DFT results

Q: What does PBEsol on HSE06 geometries give for the Ge–Si complex (Ge_La–Si_La) in A-lanthanum oxide (charge -1, spin 1/2, about C1 symmetry, nucleus: La with 7 O at 2.36 to 2.80 Å, 3.41 Å from the atom with the most spin) (remark: this charge is never the stable one; the isotropic part lacks core polarization)?
A: The isotropic ¹³⁹La hyperfine coupling a is -5.21 MHz and the axial ¹³⁹La hyperfine coupling b (A∥ = a + 2b) is 3.32 MHz.